First-principles data

We ran r²SCAN on HSE06 geometries on an aluminum–oxygen divacancy (VAl–VO) in θ-aluminum(III) oxide (charge +1, spin 1, on the Al site with 4 O at a mean 1.77 Å and the O site with 3 Al at a mean 1.83 Å, about C1 symmetry, nucleus: Al with 4 O at 1.76 to 1.79 Å, 6.04 Å from the atom with the most spin) and found that its ²⁷Al quadrupolar coupling constant is -6.31 MHz and its Voronoi atomic spin population ρ is -0.003 electrons.
When a C–H defect pair (C(N)–H(i)) in wurtzite aluminium nitride [P63mc] (charge -1, spin 1/2, about Cs symmetry, nucleus: Al with 3 N at 1.90 to 1.91 Å and 1 C at 1.91 Å, 2.31 Å from the atom with the most spin, mean of 2 alike) is calculated with DD-PBE0 on HSE06 geometries (remark: this charge is never the stable one), the ²⁷Al quadrupolar coupling constant is -8.06 MHz and the Voronoi atomic spin population ρ is 0.009 electrons.